Formula; Symmetry; System; Theory; Remark; Result; expt.
BaSrAl4O8; P-31m; -; r²SCAN; -; computed Eg 5.22 eV; -
VTi₂SiC₄; P3m1; on the lattice of WTi2SiC4; r²SCAN+SOC; -; electronic density of states near the Fermi level (within about 0.2 eV) 0.413 states/eV per atom; -
LuPd2Sn; Fm-3m; -; HSE06; -; "electronic density of states near the Fermi level (within about 0.2 eV) 0.344 states/eV per atom; average band velocity magnitude at EF 7.343 10⁵ m/s"; -
HfFe5; F-43m; -; r²SCAN; -; "electronic density of states near the Fermi level (within about 0.2 eV) 0.366 states/eV per atom; spin polarisation in the vicinity of the Fermi level -26.84 %; max. atomic spin moment ms 3.037 Bohr magnetons"; -
CsK2Au3Br6; C2/m; -; PBEsol; doubtful; directionally averaged hole effective mass (harmonic mean) 1.799 m_0; -
CoMn3B2; Fmm2; on the lattice of PdMn3B2; PBEsol; -; softest optical mode frequency at q = 0 (negative if unstable) 66.15 cm⁻¹; -
NaO2Cl; C2/c; +1% uniaxial strain along [001], other dimensions held; PBEsol; without LO-TO splitting; highest phonon wavenumber at q = 0 (without LO–TO splitting) 834 cm⁻¹; -
NiSi2; Fm-3m; +4.5% shear strain between [110] and [001]; HISS; -; softest optical mode frequency at q = 0 (negative if unstable) 305.9 cm⁻¹; -
B₄P₃Sb; P3m1; +1% uniaxial strain along [1-100]; PET-OMat-S (machine-learned potential); -; cell volume per atom 13.4 Å^3/atom; -
Ti₂CSi; Pmn2₁; -; PET-OMat-S (machine-learned potential); -; bulk elastic modulus 159 GPa; -
Sc2LiGa3; P3m1; -; HISS; -; electronic density of states near the Fermi level (within about 0.2 eV) 0.175 states/eV per atom; -
InAl₃P₂SbAs; Amm2; at 1.5 GPa; mBJ; -; computed Eg 0.52 eV; -
HfNi2Si2; I4/mmm; -; PBEsol+DMFT; -; computed Eg 0.00 eV; -
B2 CoAl; Pm-3m; +1.5% shear strain between [001] and [110]; r²SCAN; -; computed Eg 0.00 eV; unstrained CoAl (Pm-3m): band gap 0 eV (metallic, no gap)
scheelite-type YVO4; I41/a; -; PBEsol; -; "Hill-averaged shear modulus GH 60.86 GPa; E_VRH 161.4 GPa; single-crystal elastic constant C11 251.3 GPa; single-crystal elastic constant C12 127.7 GPa; single-crystal elastic constant C13 104.2 GPa; single-crystal elastic constant C33 221.3 GPa"; YVO4 (I41/amd): Young's modulus 133 GPa
BaInGeH; P3m1; -; HSE06; -; computed Eg 0.80 eV; -